Simulation summary

H2O2 adsorbed on Rh(111) precovered with 1.9 (Cp) per nm², 1.57 nm² cell
functional: rev-vdW-DF2
shortest bond from adsorbate O to surface Rh: 2.29 Å
longest O-H bond length within the adsorbate: 1.01 Å
O-O bond length within the adsorbate: 1.50 Å